crystal	symmetry	system	theory	remark	highest zone-center phonon [cm⁻¹]
CaY₂P	R3̄m, no. 166	-	DFT-PBEsol	without LO-TO splitting	316
Cs₄Na₂AsP	P6̄m2, no. 187	-	DFT-PBEsol	without LO-TO splitting	160
SnGe₃C₂	P3m1, no. 156	-0.8% (0001) biaxial strain	PET-OMAD-S (machine-learned potential)	without LO-TO splitting	661
LiPd₂Sn	Fm3̄m, no. 225	at the lattice parameters of ZrPd₂Sn	DFT-PBEsol	without LO-TO splitting	285